compound	case	functional	remark	shortest bond length Pt-Pt [Å]	longest bond length Pt-Pt [Å]	bond length Pt-Ru (to the adsorbate) [Å]
bare Pt(111)	surface Pt atom (bonded to 9 Pt, and to Ru of the adsorbate; 0.2 Å above the adsorbate-free surface's top heavy atom) beside the adsorbed product of the step RuCp2 → C10H9Ru* + H* (RuCp2 dissociates at a C-H bond of a ring), coverage 0.94 per nm²	r2SCAN+rVV10	the program warned about the relaxation's electronic state; the product may have lower forms	2.77	2.94	3.03